## CuBGe4N4 (P-43m)
PBEsol+DMFT results
calculated band gap: 1.93 eV

## Ti3Mo4 (I4/mmm), +1.6% biaxial strain in the (001) plane
HSEsol results
calculated band gap: 0.00 eV

## Zr2TiCo2Si3 (Cmc2_1), +2% biaxial strain in the (001) plane, other dimensions held
HISS results
calculated band gap: 0.00 eV

## NaAlSiSe4 (I-4), on the lattice of NaAlSiS4
PBEsol results
calculated band gap: 2.65 eV

## CsZn2I5 (C2)
AM05 results
calculated band gap: 3.22 eV

## Sc2ZnSb4 (P-4m2), -0.8% biaxial strain in the (001) plane
PBEsol results
calculated band gap: 0.00 eV

## Ba4Zr3TiO12 (P4/mmm), at 2 GPa
AM05 results
calculated band gap: 1.82 eV

## Nb2SSeTe2 (P3m1), P3m1 order with 10% unlike pairs
HSE06 results
calculated band gap: 0.00 eV

## ScRhSn (Pnma)
v2-sregTM results
calculated band gap: 0.00 eV

## AuCu4Ni2 (P-1)
HSE06 results
calculated band gap: 0.00 eV

## Co4InNi (P-6m2)
PBEsol results
calculated band gap: 0.00 eV

## CIN (Pmmn)
LDA results
calculated band gap: 4.15 eV

## NbMnPd6 (P4/mmm), at 10 GPa
HSE12 results
calculated band gap: 0.00 eV

## BeZn3Te4 (P-4m2)
B3LYP results
calculated band gap: 2.89 eV

## CdZnTe2 (Pna2_1)
PBE0 results
calculated band gap: 2.44 eV

## CaO6Br2 (C2/c)
DD-r²SCANH results
calculated band gap: 7.28 eV

## Pb3Hg3S4Te2 (P3m1)
B3PW91 results
calculated band gap: 0.56 eV

## AlAu3O6 (C2/m), +0.5% uniaxial strain along [010]
HSE06 results
calculated band gap: 2.34 eV

## Sc2Si4O11 (P-1)
evGW0@r²SCAN results
calculated band gap: 7.57 eV

## Co7Ag (Fm-3m)
PBEsol+DMFT results
calculated band gap: 0.00 eV

## SnC9Si2 (P-4m2)
AM05 results
calculated band gap: 0.00 eV

## MgZn3STe3 (Amm2), +1% uniaxial strain along [100]
MS2 results
calculated band gap: 0.81 eV

## Ni2CoAuSe8 (C2/m)
PBEsol results
remark: doubtful: it relaxed to a cell whose proportions differ from the given one's by over 8%
calculated band gap: 0.00 eV

## C7H7ClO4 (P-1), +1.5% biaxial strain in the (010) plane
HSE06+D3 results
calculated band gap: 3.85 eV

## PtCo4In (P-6m2)
PBEsol results
calculated band gap: 0.00 eV

## MnNi4 (I4/m)
HSE12 results
calculated band gap: 0.00 eV

## W6Si3C2N (P2)
r2SCAN results
calculated band gap: 0.00 eV

## C10H8Cl2F2N2Pt (P-1), at 1.5 GPa
HISS results
calculated band gap: 4.21 eV

## CoIrSi (P6_3/mmc)
revTPSS results
calculated band gap: 0.00 eV

## AgSe (I4/m), -2.4% uniaxial strain along [001]
LDA results
calculated band gap: 0.00 eV

## BaCa3O4 (Cmmm), at 3 GPa
LDA results
calculated band gap: 2.38 eV

## Sc5AlGaN7 (R3m), -1.5% biaxial strain in the (0001) plane
HSE06 results
calculated band gap: 1.15 eV